DFT results

r2SCAN meta-GGA gives PtTa₂ (001) (I4/mmm, tetragonal) (12.7 Å slab) a calculated band gap of 0.00 eV.
HSE06 hybrid DFT predicts that SnPt₈ (100) (I4/mmm, tetragonal) (8.4 Å slab) has a calculated band gap of 0.00 eV.
r2SCAN meta-GGA gives NiPdPt₂Fe₂Mn₄ (I4mm, tetragonal) a calculated band gap of 0.00 eV.
HSE06 hybrid DFT predicts that the (110) surface of Ba5Ca (Amm2) (9.1 Å film) has a calculated band gap of 0.00 eV.